compound	space group	method	remark	ΔH<sub>f</sub> [eV atom⁻¹]
monoclinic AlLaN<sub>8</sub>Sc<sub>6</sub>	C2/m	r2SCAN	-	-1.87
tetragonal Bi<sub>3</sub>O<sub>2</sub>Pb<sub>7</sub>	I4/mmm	LDA	-	-0.39
orthorhombic Au<sub>3</sub>Se<sub>4</sub>Ta	Ima2	r2SCAN	-	-0.21
orthorhombic Co<sub>3</sub>NiSi<sub>8</sub>	Cmmm	r2SCAN	-	-0.43
monoclinic As<sub>2</sub>CK<sub>2</sub>	C2/m	PBEsol	-	0.09
orthorhombic Al<sub>3</sub>P<sub>3</sub>S<sub>3</sub>Sc<sub>2</sub>	Pmm2	AM05	doubtful: it includes the strain energy of another functional's geometry	-0.98
Ti2Re2S3Te5	P3m1	rVV10	-	-0.34
MnCo2Ni5	Cmmm	SevenNet-0 (machine-learned potential)	-	0.00
hexagonal PtSeTe	P6<sub>3</sub>mc	r2SCAN	doubtful: it includes the strain energy of another functional's geometry	-0.07
Co2Sn3	R-3c	BEEF-vdW	doubtful: it includes the strain energy of another functional's geometry	0.06
rhombohedral Al<sub>3</sub>CuNb<sub>2</sub>	R-3m	LDA	doubtful: it includes the strain energy of another functional's geometry	-0.41
rhombohedral CoFe<sub>4</sub>Ge<sub>2</sub>	R-3m	BEEF-vdW	doubtful: it includes the strain energy of another functional's geometry	-0.06